Calculated properties

At the r2SCAN level, Ba2HfOS3 (space group Immm) shows a calculated widest gap near the Fermi level of 2.031 eV and a calculated gap between filled and empty levels of 2.031 eV.
According to rVV10, Sc substituting for Ca in CaGe3S4 (space group Pm) (1 in 4) has a calculated widest gap near the Fermi level of 0.745 eV and a calculated gap between filled and empty levels of 0.000 eV.
At the TPSSh level, GaInBP3 (space group Imm2) shows a calculated widest gap near the Fermi level of 1.055 eV and a calculated gap between filled and empty levels of 1.055 eV.
At the HSE06+D3(BJ) level, the point defect V_Ti^{0} (next to 6 Se) in Ti2Hf3S2Se8 (space group P3m1) (45-site supercell) shows a calculated widest gap near the Fermi level of 0.578 eV and a calculated gap between filled and empty levels of 0.578 eV.
According to HSEsol, the point defect N_O (next to 3 Ge) in TiGeO4 (space group Pmmm) (dopant: N, 12.5%) has a calculated widest gap near the Fermi level of 2.512 eV, a calculated gap between filled and empty levels of 2.512 eV, a net spin moment of the cell of 1 μB and a largest spin moment on one atom of 0.730 μB.
At the HSE06 level, vanadium pentoxide (space group C2/m) (remark: doubtful: it relaxed to a cell whose proportions differ from the given one's by over 8%) shows a calculated widest gap near the Fermi level of 3.628 eV and a calculated gap between filled and empty levels of 3.628 eV. In experiments on V2O5 (orthorhombic, Pmmn), the optical gap is 2.2 eV (single crystal, optical absorption edge).
According to HSE06, the point defect Be_Fe in FeLa2LiO6 (space group R-3) (1 out of 4) (remark: not the ground state) has a calculated widest gap near the Fermi level of 2.115 eV, a calculated gap between filled and empty levels of 2.115 eV, a net spin moment of the cell of 8 μB and a largest spin moment on one atom of 2.743 μB.
At the M05 level, the point defect Tl_In in AlInZnTe4 (space group I-4) (1 out of 8) shows a calculated widest gap near the Fermi level of 2.457 eV and a calculated gap between filled and empty levels of 2.457 eV.